- Ba2NiAsN (P4/mmm): r²SCAN magnetization 0.012 T, P(EF) 2 %
- Y₃La₄SrTe₈ (R3̄m): r2SCAN+rVV10 unscreened intraband plasma energy 4.13 eV, minimum unscreened ħω_p over polarizations 4.07 eV, lowest plasmon energy ħω_pl 14.93 eV, plasmonic FOM (−Re ε/Im ε) at 633 nm 0.17, absorptance averaged over the solar spectrum in the opaque limit 52 %, VLT (10 nm film) 79 %
- Sn₂CaK₂S₄ (C2/m): r2SCAN+rVV10 electron m* (∥ b) 0.21 m_e, electron mass 6° off the c-axis 0.98 m_e, effective mass of electrons at an angle of 6° to the normal of the (100) plane 2.5 m_e
- BiSb₃S₆ (P2₁/m): r2SCAN+rVV10 6s orbital population per Bi atom (occupied states) 2.0, occupied Bi 6s band center relative to the valence band maximum -10.18 eV, 6p orbital population per Bi atom (occupied states) 2.1, 5s orbital population per Sb atom (occupied states) 1.9, occupied Sb 5s band center relative to the valence band maximum -8.30 eV, 5p orbital population per Sb atom (occupied states) 2.4
- PdMg₁₁Ca (C2/m): r²SCAN dNN(Mg–Pd) 2.81 Å, Mg–Mg nearest-neighbor distance 2.86 Å, dNN(Ca–Mg) 3.56 Å
- RuDyAsO (P4/nmm): r²SCAN 4p orbital population per As atom (occupied states) 3.5, mean energy of the filled arsenic 4p states measured from the Fermi level -4.06 eV, 2p orbital population per O atom (occupied states) 4.9, mean energy of the filled oxygen 2p states measured from the Fermi level -4.55 eV
- ordered TiGa₀.₅Al₂.₅ (Pbam): r²SCAN stiffness coefficient c44 81.5 GPa, stiffness coefficient c55 81.5 GPa, stiffness coefficient c66 68.3 GPa
- Ga₄Cu₂Y₃ (C2/m): r²SCAN bulk elastic modulus 84 GPa